First-principles data

According to r2SCAN+rVV10, F2 Na1 [P2_1/m] has a volume of 12.9 Å³/atom.
According to r2SCAN, Li8 O9 Sb2 [P-1] has a volume of 10.0 Å³/atom.
At the r2SCAN+rVV10 level, Na2BaSnS4 [I-42d] shows a volume of 25.2 Å³/atom.
At the r2SCAN+rVV10 level, Na1 O6 Ti2 V1 [Cmcm] shows a volume of 12.0 Å³/atom.
According to r2SCAN+rVV10, Au1 Cl3 Rb1 [C2/m] has a volume of 28.8 Å³/atom.
According to PBE, Fe3 Ge1 Mn3 P2 [P-62m] has a volume of 12.0 Å³/atom.
At the PBE level, Ni3B4As4 [P-43m] shows a volume of 12.5 Å³/atom.
According to r2SCAN, CuSi2P3 [Cmc21] (no spin) has a volume of 17.9 Å³/atom.